- HfNi<sub>2</sub>As<sub>2</sub> (space group P-3m1, #164), Co substituting for Ni, substitution level 1/12: r²SCAN substitution energy 0.58 eV
- ordered Nb<sub>3</sub>Te<sub>0.5</sub>S<sub>0.5</sub> (space group Pm-3, #200): PET-OMAD-S (machine-learned potential) formation energy -0.20 eV per atom
- Fe2O3 (space group R-3c), Ge substituting for Fe, 1 in 16: r²SCAN (remark: doubtful) spin polarisation near the Fermi level -95.07 %, net spin moment of the cell 70 μB, largest spin moment on one atom 4.029 μB
- Sb4Se3Te3, Pb substituting for Sb (site 2 of 4) in a sheet, 1 in 8: LDA (remark: doubtful) work function 5.51 eV
- MnP-type platinum monosilicide, (001) slab, thickness t = 5.9 Å: r²SCAN surface energy 1.58 J/m²
- YZn<sub>4</sub>Ga<sub>2</sub> (space group Cmmm, #65), (110) slab, thickness t = 11.6 Å: PBEsol surface energy 1.26 J/m²
- In5AlAs4Sb2 (space group P1), neutral Al-on-As antisite (site 2 of 4), 24-atom cell, from the pure elements: PBEsol formation energy 2.10 eV
- YAlO3 (space group Pnma): DD-PBE0 computed widest gap near the Fermi level 8.314 eV, computed gap between filled and empty levels 8.314 eV